Relaxed structures from a DFT study of O on Se's site in Ge4SeS3 (P-1)

They can include metastable forms and reference structures, such as a clean host or a free molecule. Learned potentials proposed many of the starting structures, and made any amorphous part.

A periodic cell (Ge32OS24Se7), relaxed in r2SCAN+rVV10 with forces of up to 0.11 eV/Å left:
64
Lattice="2.3529 -11.3034 -0.0003 -11.5463 -0.0593 -0.0006 -3.515 2.8268 -10.6645" pbc="T T T"
Ge -6.834 -7.418 -9.416
Ge -8.006 -1.796 -9.394
Ge -2.251 -1.777 -9.403
Ge -11.416 0.978 -9.402
Ge -12.486 -7.559 -9.274
Ge -10.319 -4.657 -9.349
Ge -4.566 -4.573 -9.348
Ge -5.667 1.08 -9.343
S -9.204 -7.905 -9.128
S -10.394 -2.23 -9.085
S -4.636 -2.138 -9.068
S -13.806 0.588 -9.122
S -8.056 0.63 -9.074
S -3.353 -7.818 -8.99
S -12.681 -5.13 -8.983
S -6.959 -5.011 -9.049
O -11.863 -8.057 -7.449
S -9.857 -5.101 -7.019
S -4.06 -4.954 -6.991
S -10.908 0.592 -7.024
S -5.106 0.736 -7.012
Se -6.346 -7.807 -6.924
Se -7.509 -2.162 -6.905
Se -1.747 -2.11 -6.906
Ge -10.013 -7.576 -6.84
Ge -2.735 1.399 -6.841
Ge -3.853 -7.356 -6.651
Ge -7.457 -4.724 -6.677
Ge -10.763 -1.81 -6.719
Ge -4.97 -1.701 -6.693
Ge -8.539 0.964 -6.714
Ge -1.671 -4.644 -6.644
Ge -9.898 -9.554 -3.956
Ge -4.147 -9.504 -3.974
Ge -7.706 -6.805 -3.956
Ge -11.09 -3.913 -3.972
Ge -5.326 -3.856 -3.969
Ge -8.859 -1.139 -3.973
Ge -3.081 -1.07 -3.96
Ge -1.963 -6.699 -3.905
Se -10.982 -6.442 -3.753
S -7.519 -9.2 -3.653
S -1.776 -9.103 -3.695
Se -5.193 -6.386 -3.738
S -8.714 -3.548 -3.668
S -2.952 -3.475 -3.661
Se -12.118 -0.78 -3.739
Se -6.347 -0.727 -3.748
S -4.601 -9.169 -1.6
S 1.156 -9.163 -1.588
S -8.083 -6.377 -1.589
S -5.799 -3.518 -1.602
S -0.026 -3.508 -1.602
S -9.228 -0.729 -1.602
S -3.48 -0.64 -1.594
S -2.322 -6.298 -1.537
Ge -6.992 -9.613 -1.294
Ge -1.241 -9.526 -1.333
Ge -10.455 -6.816 -1.258
Ge -8.188 -3.944 -1.312
Ge -2.419 -3.866 -1.293
Ge -5.853 -1.096 -1.255
Ge -4.702 -6.755 -1.228
Ge -11.605 -1.148 -1.245

A periodic cell (Ge32OS24Se7, charge +2), relaxed in r2SCAN+rVV10:
64
Lattice="2.3529 -11.3034 -0.0003 -11.5463 -0.0593 -0.0006 -3.515 2.8268 -10.6645" pbc="T T T"
Ge -6.875 -7.373 -9.556
Ge -2.296 -1.754 -9.495
Ge -9.864 -4.702 -9.359
Ge -7.925 -1.869 -9.398
Ge -5.512 0.609 -9.394
Ge -11.335 0.915 -9.42
Ge -4.78 -4.414 -9.286
S -9.167 -7.974 -9.105
Ge -12.129 -7.818 -9.12
S -10.29 -2.372 -9.119
S -7.887 0.545 -9.131
S -13.732 0.569 -9.104
S -7.198 -4.96 -9.014
S -4.734 -1.927 -9.03
S -3.012 -7.141 -8.908
S -1.696 -5.521 -8.888
O -11.662 -8.202 -7.283
Se -6.27 -7.818 -7.082
S -10.775 0.504 -7.081
S -9.994 -5.155 -7.018
Se -1.747 -2.151 -7.016
S -5.084 0.895 -7.039
S -4.343 -4.73 -6.876
Se -7.551 -2.141 -6.861
Ge -8.399 0.948 -6.767
Ge -9.831 -7.629 -6.726
Ge -10.721 -1.909 -6.747
Ge -2.654 1.246 -6.735
Ge -5.038 -1.568 -6.557
Ge -3.927 -7.119 -6.517
Ge -7.587 -4.704 -6.547
Ge -1.929 -4.601 -6.486
Ge -9.871 -9.596 -4.024
Ge -4.168 -9.475 -3.989
Ge -7.753 -6.811 -3.951
Ge -11.093 -3.924 -3.994
Ge -8.853 -1.146 -4.002
Ge -3.07 -1.037 -3.954
Ge -1.969 -6.693 -3.912
Ge -5.387 -3.8 -3.924
Se -10.99 -6.459 -3.792
Se -5.241 -6.342 -3.753
Se -12.098 -0.813 -3.789
Se -6.34 -0.693 -3.766
S -7.505 -9.209 -3.714
S -1.792 -9.086 -3.734
S -8.715 -3.567 -3.687
S -2.984 -3.446 -3.666
S 1.171 -9.194 -1.668
S -4.629 -9.143 -1.616
S -8.123 -6.405 -1.592
S -5.813 -3.502 -1.573
S -0.032 -3.525 -1.623
S -9.212 -0.744 -1.644
S -3.463 -0.617 -1.601
S -2.364 -6.282 -1.539
Ge -7.03 -9.624 -1.363
Ge -1.214 -9.506 -1.388
Ge 1.052 -6.803 -1.313
Ge -4.742 -6.737 -1.285
Ge -8.213 -3.969 -1.327
Ge -2.424 -3.856 -1.343
Ge -11.599 -1.151 -1.303
Ge -5.835 -1.074 -1.272

A periodic cell (Ge32OS24Se7, charge -2), relaxed in r2SCAN+rVV10 with forces of up to 0.12 eV/Å left:
64
Lattice="2.3529 -11.3034 -0.0003 -11.5463 -0.0593 -0.0006 -3.515 2.8268 -10.6645" pbc="T T T"
Ge -6.788 -7.445 -9.426
Ge -8.004 -1.764 -9.406
Ge -2.219 -1.771 -9.407
Ge -11.387 1.001 -9.419
Ge -5.633 1.095 -9.352
Ge -10.297 -4.676 -9.327
Ge -4.541 -4.622 -9.316
Ge -12.404 -7.644 -9.231
S -9.191 -7.89 -9.112
S -6.943 -5.021 -9.052
S -10.396 -2.222 -9.1
S -4.613 -2.159 -9.082
S -13.791 0.589 -9.139
S -8.05 0.658 -9.07
S -3.299 -7.825 -8.981
S -12.651 -5.165 -8.997
O -11.833 -8.133 -7.371
S -9.842 -5.132 -6.97
S -10.921 0.592 -7.03
S -5.115 0.719 -7.022
Se -6.356 -7.807 -6.915
S -4.023 -5.01 -6.941
Se -7.508 -2.167 -6.919
Se -1.743 -2.148 -6.909
Ge -9.95 -7.633 -6.778
Ge -2.698 1.316 -6.798
Ge -7.457 -4.756 -6.676
Ge -1.629 -4.711 -6.656
Ge -10.769 -1.806 -6.73
Ge -4.966 -1.706 -6.713
Ge -8.522 0.966 -6.687
Ge -3.816 -7.427 -6.606
Ge -9.93 -9.498 -3.991
Ge -4.164 -9.44 -4.013
Ge -7.765 -6.752 -4.005
Ge -2.001 -6.659 -3.965
Ge -11.098 -3.899 -3.961
Ge -5.328 -3.848 -3.959
Ge -8.872 -1.106 -3.969
Ge -3.086 -1.053 -3.946
S -1.774 -9.063 -3.753
Se -10.965 -6.43 -3.755
Se -12.123 -0.747 -3.764
Se -6.358 -0.687 -3.793
S -7.545 -9.145 -3.691
Se -5.195 -6.377 -3.735
S -8.715 -3.525 -3.671
S -2.949 -3.466 -3.654
S -4.626 -9.167 -1.603
S 1.142 -9.162 -1.596
S -8.129 -6.378 -1.579
S -5.817 -3.513 -1.593
S -0.032 -3.514 -1.583
S -9.251 -0.695 -1.599
S -3.499 -0.623 -1.586
S -2.358 -6.316 -1.542
Ge -1.271 -9.475 -1.358
Ge -7.039 -9.547 -1.303
Ge -8.218 -3.962 -1.305
Ge -2.433 -3.9 -1.279
Ge -5.879 -1.064 -1.283
Ge -4.756 -6.757 -1.222
Ge 1.022 -6.755 -1.248
Ge -11.627 -1.125 -1.249

A periodic cell (Ge32OS24Se7, charge -2), relaxed in r2SCAN+rVV10 with forces of up to 0.26 eV/Å left:
64
Lattice="2.3529 -11.3034 -0.0003 -11.5463 -0.0593 -0.0006 -3.515 2.8268 -10.6645" pbc="T T T"
Ge -12.342 -7.409 -9.64
Ge -2.274 -1.677 -9.451
Ge -11.372 1.054 -9.497
Ge -6.738 -7.53 -9.401
Ge -10.315 -4.628 -9.403
Ge -8.021 -1.82 -9.365
S -9.079 -7.931 -9.253
S -12.705 -5.011 -9.256
Ge -4.499 -4.706 -9.294
Ge -5.495 0.959 -9.274
S -13.825 0.728 -9.177
S -6.922 -5.101 -9.072
S -10.428 -2.195 -9.072
S -4.64 -2.247 -9.087
S -3.077 -7.929 -9.012
S -7.937 0.594 -9.035
Ge -11.203 -7.613 -7.304
S -9.984 -5.329 -7.127
S -10.897 0.68 -7.081
Se -6.236 -7.829 -6.966
S -3.9 -5.081 -6.982
Se -7.557 -2.306 -6.918
Se -1.871 -1.806 -6.925
S -4.988 0.517 -6.949
Ge -7.575 -4.934 -6.751
Ge -1.441 -4.81 -6.814
Ge -2.527 0.811 -6.762
Ge -3.272 -7.427 -6.658
Ge -4.999 -1.903 -6.706
Ge -10.87 -1.691 -6.726
Ge -8.522 1.033 -6.696
O -1.303 -6.748 -6.599
Ge -9.893 -9.514 -4.081
Ge -4.155 -9.501 -4.033
Ge -7.691 -6.854 -4.005
Ge -11.113 -3.866 -3.969
Ge -5.31 -3.911 -3.979
Ge -8.87 -1.148 -4.012
Ge -3.077 -1.084 -3.955
Ge -1.967 -6.652 -3.895
S -1.773 -9.078 -3.786
Se -10.976 -6.394 -3.805
Se -6.359 -0.757 -3.776
Se -5.178 -6.438 -3.742
S -8.724 -3.547 -3.683
Se -12.119 -0.742 -3.741
S -7.537 -9.221 -3.618
S -2.944 -3.488 -3.649
S -4.502 -9.225 -1.655
S 1.079 -9.102 -1.726
S -8.096 -6.372 -1.639
S -5.787 -3.546 -1.62
S -0.029 -3.505 -1.591
S -9.248 -0.739 -1.623
S -3.477 -0.618 -1.624
S -2.298 -6.313 -1.5
Ge -1.304 -9.479 -1.419
Ge -10.5 -6.772 -1.327
Ge -8.184 -3.959 -1.327
Ge -2.409 -3.885 -1.271
Ge -5.849 -1.108 -1.283
Ge -6.929 -9.661 -1.191
Ge -4.679 -6.829 -1.229
Ge -11.626 -1.066 -1.219

A periodic cell (Ge72OS54Se17), relaxed in r2SCAN+rVV10:
144
Lattice="6.8548 8.5378 -10.6638 6.9353 8.5062 10.6651 10.3842 -8.4173 -10.6642" pbc="T T T"
Ge 17.493 1.095 -19.939
Ge 14.586 1.219 -17.328
Ge 14.25 -0.884 -14.617
Ge 16.445 1.902 -14.563
Ge 13.074 4.767 -14.607
Ge 18.836 4.785 -14.616
Se 14.403 -3.41 -14.391
Se 13.222 2.238 -14.374
Se 18.963 2.25 -14.419
S 16.619 -0.501 -14.328
S 15.447 5.122 -14.297
S 21.209 5.137 -14.317
S 11.496 -3.418 -12.233
S 13.764 -0.582 -12.244
S 10.294 2.243 -12.237
S 16.061 2.283 -12.195
S 12.58 5.075 -12.244
S 18.357 5.096 -12.243
Ge 10.189 4.67 -11.962
Ge 11.377 -0.992 -11.947
Ge 13.685 1.834 -11.88
Ge 15.968 4.71 -11.935
Ge 12.523 7.495 -11.899
Ge 18.309 7.516 -11.887
Ge 9.293 -1.68 -9.394
Ge 15.068 -1.658 -9.395
Ge 8.137 3.979 -9.4
Ge 13.926 3.999 -9.397
Ge 19.696 4.055 -9.394
Ge 10.486 6.785 -9.393
Ge 12.792 -4.513 -9.348
Ge 11.641 1.137 -9.332
Ge 17.408 1.181 -9.338
Ge 16.255 6.828 -9.328
Ge 22.024 6.882 -9.339
S 12.685 -2.085 -9.063
S 11.547 3.562 -9.065
S 17.319 3.607 -9.051
S 8.1 6.401 -9.111
S 13.866 6.419 -9.055
S 19.631 6.477 -9.052
S 10.356 9.199 -9.123
S 10.441 -5.013 -8.996
S 9.249 0.736 -9.036
S 15.019 0.762 -9.043
S 16.141 9.251 -9.036
S 22.014 9.288 -8.999
O 7.698 9.037 -7.433
S 7.527 -4.923 -6.981
S 6.374 0.727 -6.981
S 12.155 0.712 -6.977
S 10.99 6.372 -7.017
S 16.777 6.414 -6.973
S 5.261 6.459 -7.003
Se 9.79 -2.097 -6.907
Se 8.615 3.629 -6.913
Se 14.394 3.609 -6.908
Se 13.169 9.261 -6.91
Se 19.03 9.299 -6.901
Ge 7.626 7.126 -6.826
Ge 9.557 9.509 -6.832
Ge 9.902 -4.613 -6.662
Ge 6.514 -1.685 -6.693
Ge 12.301 -1.697 -6.693
Ge 8.744 1.094 -6.672
Ge 14.53 1.076 -6.678
Ge 5.402 4.029 -6.692
Ge 11.129 3.979 -6.704
Ge 16.908 4.006 -6.688
Ge 13.351 6.735 -6.695
Ge 19.157 6.766 -6.682
Ge 15.681 9.672 -6.674
Ge 5.049 1.888 -3.951
Ge 16.594 1.926 -3.952
Ge 14.226 13.23 -3.954
Ge 8.459 -1.011 -3.93
Ge 14.231 -0.994 -3.936
Ge 10.832 1.895 -3.934
Ge 7.287 4.662 -3.938
Ge 13.06 4.657 -3.926
Ge 18.83 4.685 -3.943
Ge 9.651 7.549 -3.928
Ge 15.419 7.57 -3.938
Ge 11.86 10.294 -3.941
Ge 17.647 10.331 -3.933
Se 5.192 -0.644 -3.723
Se 10.97 -0.632 -3.711
S 18.972 2.283 -3.661
Se 9.799 5.02 -3.709
Se 15.566 5.046 -3.7
Se 14.365 10.699 -3.72
S 16.603 13.583 -3.655
S 7.422 2.26 -3.649
S 13.202 2.255 -3.633
S 12.025 7.896 -3.631
S 17.791 7.93 -3.64
S 2.283 -0.646 -1.589
S 8.045 -0.599 -1.567
S 13.834 -0.591 -1.562
S 4.558 2.191 -1.588
S 10.331 2.218 -1.567
S 16.12 2.217 -1.578
S 6.869 5.056 -1.574
S 12.655 5.063 -1.555
S 9.142 7.876 -1.561
S 14.929 7.885 -1.568
S 11.447 10.718 -1.583
S 13.74 13.533 -1.588
Ge 2.167 1.778 -1.299
Ge 7.941 1.825 -1.29
Ge 13.735 1.828 -1.279
Ge 6.754 7.477 -1.3
Ge 12.541 7.485 -1.274
Ge 9.072 10.29 -1.254
Ge 11.35 13.141 -1.296
Ge 4.492 4.609 -1.238
Ge 10.279 4.633 -1.22
Ge 16.064 4.629 -1.221
Ge 14.857 10.302 -1.23
Ge 13.698 15.955 -1.236
Ge 5.873 1.124 1.265
Ge 11.654 1.17 1.281
Ge 8.175 3.951 1.324
Ge 13.963 3.987 1.325
Ge 10.45 6.822 1.257
Ge 12.79 9.652 1.33
S 5.78 3.529 1.614
S 11.569 3.584 1.62
S 8.073 6.374 1.603
S 13.849 6.416 1.604
S 10.404 9.242 1.612
S 12.699 12.086 1.607
S 2.853 3.433 3.652
S 8.689 3.537 3.682
Se 10.938 6.423 3.744
S 7.542 9.18 3.679
Se 5.154 6.344 3.754
Se 9.809 12.09 3.753
Ge 5.246 3.789 3.979
Ge 11.067 3.895 3.987
Ge 7.668 6.766 3.973
Ge 9.921 9.552 3.982
Ge 9.617 7.454 6.715
Se 6.356 7.813 6.937

A periodic cell (Ge72OS54Se17, charge -2), relaxed in r2SCAN+rVV10:
144
Lattice="6.8548 8.5378 -10.6638 6.9353 8.5062 10.6651 10.3842 -8.4173 -10.6642" pbc="T T T"
Ge 15.053 1.167 -17.336
O 17.005 1.747 -17.262
Ge 14.251 -0.895 -14.633
Ge 13.119 4.718 -14.641
Ge 18.839 4.781 -14.623
Ge 16.448 1.919 -14.491
Se 13.246 2.196 -14.374
Se 18.973 2.25 -14.401
S 16.627 -0.495 -14.336
S 15.482 5.098 -14.299
S 21.224 5.129 -14.323
S 11.482 -3.419 -12.279
S 10.302 2.233 -12.28
S 12.6 5.053 -12.278
S 13.768 -0.597 -12.244
S 18.38 5.093 -12.229
S 16.08 2.268 -12.12
Ge 11.379 -1.01 -11.959
Ge 10.207 4.655 -11.982
Ge 13.688 1.813 -11.872
Ge 15.991 4.705 -11.919
Ge 12.545 7.468 -11.935
Ge 18.343 7.508 -11.875
Ge 10.591 -7.175 -9.798
Ge 10.561 6.802 -9.481
Ge 15.071 -1.71 -9.354
Ge 9.322 -1.632 -9.39
Ge 11.646 1.163 -9.372
Ge 8.179 4.006 -9.397
Ge 13.944 3.998 -9.416
Ge 19.76 4.052 -9.381
Ge 16.276 6.826 -9.356
Ge 12.783 -4.544 -9.324
Ge 17.438 1.151 -9.35
Ge 22.187 6.842 -9.293
Ge 18.548 9.643 -9.32
S 10.382 -4.852 -9.174
S 10.443 9.114 -9.204
S 15.049 0.723 -9.054
S 9.24 0.83 -9.123
S 11.569 3.572 -9.085
S 17.365 3.585 -9.064
S 8.163 6.445 -9.057
S 13.886 6.407 -9.082
S 16.14 9.232 -9.084
S 22.141 9.256 -9.056
S 12.694 -2.109 -9.037
S 19.753 6.464 -9.038
Ge 8.073 9.366 -7.508
S 11.015 6.385 -7.058
S 6.438 0.663 -7.001
S 12.178 0.756 -7.013
S 5.436 6.416 -6.953
S 16.799 6.397 -7.014
Se 13.2 9.245 -6.951
S 7.635 -4.998 -6.933
Se 9.709 -1.921 -6.947
Se 8.638 3.607 -6.938
Se 14.433 3.597 -6.938
Se 19.038 9.305 -6.9
Ge 10.071 -4.798 -6.694
Ge 6.558 -1.747 -6.728
Ge 12.182 -1.65 -6.692
Ge 8.834 1.012 -6.739
Ge 14.549 1.061 -6.705
Ge 5.455 3.997 -6.683
Ge 11.136 4.003 -6.719
Ge 16.945 4.005 -6.714
Ge 13.368 6.739 -6.713
Ge 7.928 6.809 -6.679
Ge 19.178 6.841 -6.687
Ge 15.728 9.612 -6.717
Ge 8.486 -1.046 -3.964
Ge 14.23 -1.006 -3.969
Ge 5.086 1.865 -3.992
Ge 10.803 1.891 -3.971
Ge 16.618 1.932 -4.044
Ge 7.312 4.633 -3.984
Ge 13.052 4.662 -3.98
Ge 18.841 4.676 -3.982
Ge 9.673 7.543 -3.956
Ge 15.427 7.593 -3.983
Ge 11.869 10.292 -3.958
Ge 17.68 10.318 -3.987
Ge 14.232 13.231 -3.964
Se 5.201 -0.672 -3.757
Se 16.741 -0.593 -3.754
Se 15.562 5.068 -3.771
Se 10.982 -0.638 -3.716
S 7.46 2.232 -3.697
S 13.174 2.255 -3.695
S 18.967 2.281 -3.654
Se 4.03 4.986 -3.744
Se 9.817 5.016 -3.724
S 17.8 7.926 -3.665
Se 14.372 10.698 -3.749
S 16.607 13.589 -3.682
S 12.043 7.888 -3.635
S 16.043 2.286 -1.699
S 2.291 -0.658 -1.625
S 8.065 -0.615 -1.603
S 13.856 -0.579 -1.594
S 4.651 2.167 -1.632
S 10.344 2.196 -1.594
S 6.893 5.043 -1.615
S 12.672 5.043 -1.596
S 9.151 7.866 -1.597
S 14.934 7.896 -1.602
S 11.472 10.716 -1.593
S 13.76 13.544 -1.599
Ge 2.244 1.745 -1.259
Ge 7.94 1.807 -1.317
Ge 13.686 1.855 -1.339
Ge 4.522 4.571 -1.257
Ge 16.027 4.68 -1.279
Ge 6.759 7.46 -1.323
Ge 12.563 7.462 -1.283
Ge 9.089 10.29 -1.257
Ge 14.862 10.314 -1.258
Ge 11.375 13.142 -1.303
Ge 13.708 15.994 -1.259
Ge 10.299 4.6 -1.232
Ge 5.872 1.052 1.201
Ge 8.148 3.904 1.331
Ge 10.464 6.774 1.267
Ge 12.833 9.614 1.325
Ge 14.049 3.897 1.402
S 5.747 3.472 1.586
S 11.619 3.535 1.609
S 8.067 6.329 1.603
S 13.875 6.345 1.58
S 10.437 9.201 1.599
S 12.737 12.051 1.608
S 2.708 3.164 3.617
S 8.711 3.488 3.666
Se 10.953 6.382 3.737
S 7.566 9.138 3.665
Se 5.127 6.256 3.774
Se 9.848 12.064 3.755
Ge 5.092 3.609 3.932
Ge 11.096 3.839 3.956
Ge 7.641 6.703 3.969
Ge 9.947 9.519 3.966
Ge 9.626 7.454 6.669

A periodic cell (Ge32OS24Se7), relaxed in r2SCAN+rVV10 with forces of up to 0.42 eV/Å left:
64
Lattice="2.3529 -11.3034 -0.0003 -11.5463 -0.0593 -0.0006 -3.515 2.8268 -10.6645" pbc="T T T"
Ge -6.878 -7.416 -9.437
Ge -10.336 -4.657 -9.372
Ge -4.605 -4.583 -9.388
Ge -8.063 -1.784 -9.441
Ge -2.312 -1.757 -9.424
Ge -11.493 1.003 -9.401
Ge -5.711 1.032 -9.367
Ge -12.509 -7.569 -9.283
S -9.238 -7.884 -9.132
S -6.997 -5.003 -9.082
S -10.446 -2.226 -9.121
S -4.695 -2.146 -9.098
S -13.869 0.597 -9.122
S -8.106 0.645 -9.112
S -3.356 -7.839 -9.026
S -12.705 -5.139 -9.023
O -11.895 -8.067 -7.385
Se -6.36 -7.814 -6.956
S -9.888 -5.092 -7.039
S -4.072 -4.955 -7.026
S -10.937 0.595 -7.047
S -5.162 0.737 -7.032
Se -7.567 -2.158 -6.946
Se -1.789 -2.117 -6.939
Ge -10.043 -7.57 -6.83
Ge -10.81 -1.807 -6.75
Ge -2.781 1.413 -6.812
Ge -3.883 -7.339 -6.691
Ge -7.499 -4.715 -6.711
Ge -1.697 -4.637 -6.689
Ge -5.03 -1.693 -6.724
Ge -8.566 0.962 -6.739
Ge -9.908 -9.524 -3.978
Ge -4.154 -9.477 -3.996
Ge -7.704 -6.78 -3.992
Ge -1.951 -6.706 -3.965
Ge -11.111 -3.872 -3.996
Ge -5.365 -3.813 -3.986
Ge -8.871 -1.106 -3.99
Ge -3.093 -1.052 -3.986
Se -10.984 -6.41 -3.774
Se -5.208 -6.339 -3.767
Se -12.129 -0.751 -3.765
Se -6.358 -0.7 -3.762
S -7.527 -9.172 -3.697
S -1.773 -9.098 -3.721
S -8.739 -3.517 -3.687
S -2.987 -3.455 -3.698
S -4.601 -9.144 -1.628
S 1.161 -9.14 -1.611
S -8.103 -6.339 -1.618
S -2.343 -6.26 -1.589
S -5.823 -3.495 -1.616
S -0.046 -3.486 -1.627
S -9.251 -0.684 -1.617
S -3.494 -0.613 -1.609
Ge -7 -9.558 -1.336
Ge -1.22 -9.507 -1.344
Ge -10.456 -6.796 -1.277
Ge -4.701 -6.721 -1.268
Ge -8.214 -3.906 -1.326
Ge -2.442 -3.84 -1.338
Ge -11.627 -1.121 -1.273
Ge -5.868 -1.064 -1.263

A periodic cell (Ge32OS24Se7), relaxed in r2SCAN+rVV10:
64
Lattice="2.3529 -11.3034 -0.0003 -11.5463 -0.0593 -0.0006 -3.515 2.8268 -10.6645" pbc="T T T"
Ge -1.275 -7.232 -9.931
Ge -6.877 -7.422 -9.406
Ge -7.99 -1.792 -9.388
Ge -2.236 -1.717 -9.391
Ge -11.411 0.992 -9.368
Ge -10.318 -4.666 -9.326
Ge -4.608 -4.528 -9.334
Ge -5.631 1.078 -9.327
S -9.22 -7.91 -9.084
S -3.469 -7.79 -9.113
S -12.742 -5.013 -9.103
S -10.378 -2.227 -9.091
S -4.631 -2.094 -9.053
S -13.786 0.621 -9.072
S -8.032 0.632 -9.085
S -6.998 -4.999 -9.044
O -11.611 -8.228 -7.062
S -9.915 -5.084 -6.995
S -4.074 -4.935 -7.001
S -10.876 0.582 -6.997
S -5.118 0.801 -6.997
Se -6.284 -7.805 -6.928
Se -1.719 -2.152 -6.902
Se -7.508 -2.141 -6.899
Ge -9.887 -7.634 -6.694
Ge -3.794 -7.332 -6.727
Ge -7.521 -4.71 -6.673
Ge -1.67 -4.687 -6.718
Ge -10.736 -1.835 -6.722
Ge -4.979 -1.623 -6.683
Ge -8.489 0.965 -6.722
Ge -2.632 1.329 -6.687
Ge -9.837 -9.589 -3.962
Ge -4.107 -9.509 -3.989
Ge -7.697 -6.783 -3.964
Ge -11.056 -3.931 -3.991
Ge -5.307 -3.85 -3.974
Ge -8.819 -1.143 -4.008
Ge -3.072 -1.063 -3.974
Ge -1.934 -6.702 -3.906
S -7.499 -9.196 -3.65
S -1.743 -9.101 -3.653
Se -10.952 -6.459 -3.713
Se -5.179 -6.38 -3.737
S -8.689 -3.548 -3.672
S -2.934 -3.467 -3.658
Se -12.088 -0.791 -3.743
Se -6.316 -0.725 -3.741
S -4.587 -9.167 -1.605
S -8.066 -6.351 -1.583
S -5.771 -3.52 -1.601
S 0.002 -3.503 -1.602
S -9.198 -0.735 -1.621
S -3.461 -0.641 -1.59
S 1.174 -9.139 -1.502
S -2.318 -6.284 -1.542
Ge -6.945 -9.629 -1.307
Ge -1.278 -9.547 -1.281
Ge -8.159 -3.924 -1.3
Ge -2.41 -3.855 -1.291
Ge -11.561 -1.17 -1.273
Ge -10.429 -6.73 -1.207
Ge -4.699 -6.738 -1.231
Ge -5.827 -1.106 -1.234

A periodic cell (Ge32OS24Se7, charge -2), relaxed in r2SCAN+rVV10 with forces of up to 0.15 eV/Å left:
64
Lattice="2.3529 -11.3034 -0.0003 -11.5463 -0.0593 -0.0006 -3.515 2.8268 -10.6645" pbc="T T T"
Ge -6.801 -7.477 -9.413
Ge -8.044 -1.832 -9.411
Ge -2.223 -1.734 -9.379
Ge -11.406 1.047 -9.35
Ge -5.712 1.034 -9.359
Ge -1.03 -7.568 -9.337
Ge -10.323 -4.705 -9.34
Ge -4.526 -4.634 -9.329
S -3.484 -7.843 -9.166
S -12.679 -5.109 -9.057
S -10.414 -2.254 -9.072
S -4.617 -2.185 -9.078
S -13.787 0.624 -9.098
S -8.11 0.595 -9.109
S -6.921 -5.059 -9.04
S -9.143 -7.874 -8.914
O -0.88 -7.986 -7.542
Se -6.224 -7.872 -6.953
S -3.966 -5.051 -6.998
S -10.899 0.58 -6.999
S -5.201 0.701 -7.032
S -9.826 -5.116 -6.941
Se -7.497 -2.197 -6.929
Se -1.72 -2.151 -6.897
Ge -3.71 -7.486 -6.779
Ge -2.757 1.679 -6.841
Ge -7.478 -4.792 -6.675
Ge -1.577 -4.702 -6.719
Ge -10.761 -1.819 -6.7
Ge -5.001 -1.676 -6.722
Ge -8.492 0.901 -6.727
Ge -9.557 -7.502 -6.479
Ge -7.782 -6.728 -4.156
Ge -9.963 -9.513 -3.958
Ge -4.164 -9.487 -4.002
Ge -1.971 -6.673 -3.999
Ge -11.085 -3.898 -3.98
Ge -5.314 -3.895 -3.995
Ge -3.087 -1.087 -3.989
Ge -8.881 -1.112 -3.95
Se -5.146 -6.42 -3.805
S -7.598 -9.11 -3.738
S -1.796 -9.067 -3.748
Se -10.924 -6.421 -3.724
S -2.947 -3.482 -3.668
Se -12.127 -0.758 -3.736
Se -6.364 -0.719 -3.735
S -8.729 -3.509 -3.639
S -4.617 -9.173 -1.627
S 1.145 -9.139 -1.579
S -2.322 -6.299 -1.587
S -5.789 -3.548 -1.616
S -0.025 -3.493 -1.599
S -9.262 -0.625 -1.587
S -3.49 -0.634 -1.622
S -8.103 -6.339 -1.533
Ge -7.025 -9.486 -1.35
Ge -1.247 -9.507 -1.346
Ge -4.696 -6.732 -1.298
Ge -8.191 -3.959 -1.265
Ge -2.416 -3.888 -1.292
Ge -10.448 -6.768 -1.205
Ge -11.621 -1.127 -1.22
Ge -5.851 -1.122 -1.249

A periodic cell (Ge32OS24Se7, charge -2), relaxed in r2SCAN+rVV10 with forces of up to 0.26 eV/Å left:
64
Lattice="2.3529 -11.3034 -0.0003 -11.5463 -0.0593 -0.0006 -3.515 2.8268 -10.6645" pbc="T T T"
Ge -1.057 -7.566 -9.364
Ge -6.783 -7.492 -9.393
Ge -13.758 -1.773 -9.366
Ge -8.017 -1.848 -9.392
Ge -10.333 -4.7 -9.347
Ge -4.529 -4.627 -9.323
Ge -11.384 1.033 -9.335
Ge -5.678 1.005 -9.334
S -3.494 -7.869 -9.199
S -12.684 -5.095 -9.065
S -10.397 -2.252 -9.065
S -4.604 -2.184 -9.066
S -13.757 0.645 -9.069
S -8.087 0.583 -9.108
S -6.923 -5.074 -9.026
S -9.114 -7.894 -8.88
O -0.961 -7.964 -7.565
S -9.861 -5.118 -6.957
S -3.956 -5.05 -7.011
S -10.86 0.574 -6.991
S -5.177 0.68 -7.018
Se -6.163 -7.901 -6.948
Se -7.489 -2.23 -6.921
Se -1.711 -2.135 -6.89
Ge -3.661 -7.49 -6.816
Ge -2.687 1.759 -6.827
Ge -7.521 -4.846 -6.667
Ge -1.57 -4.698 -6.731
Ge -10.742 -1.825 -6.7
Ge -4.992 -1.678 -6.716
Ge -8.448 0.874 -6.725
Ge -9.582 -7.514 -6.466
Ge -7.776 -6.738 -4.168
Ge -4.147 -9.494 -3.973
Ge -1.947 -6.686 -3.984
Ge -11.069 -3.893 -3.963
Ge -5.305 -3.891 -3.985
Ge -3.073 -1.067 -3.994
Ge -9.947 -9.522 -3.933
Ge -8.863 -1.109 -3.942
Se -5.133 -6.415 -3.807
S -7.59 -9.114 -3.722
S -1.778 -9.073 -3.712
Se -10.911 -6.414 -3.71
S -2.941 -3.46 -3.661
Se -12.106 -0.754 -3.721
Se -6.348 -0.723 -3.726
S -8.716 -3.504 -3.624
S -4.605 -9.164 -1.604
S -2.311 -6.276 -1.578
S -5.771 -3.553 -1.605
S -0.005 -3.485 -1.573
S -9.245 -0.623 -1.578
S -3.466 -0.632 -1.619
S 1.164 -9.132 -1.549
S -8.096 -6.324 -1.509
Ge -7.012 -9.485 -1.332
Ge -1.227 -9.515 -1.312
Ge -4.683 -6.724 -1.301
Ge -2.397 -3.862 -1.284
Ge -10.424 -6.758 -1.184
Ge -8.174 -3.949 -1.246
Ge -11.602 -1.119 -1.212
Ge -5.824 -1.126 -1.234
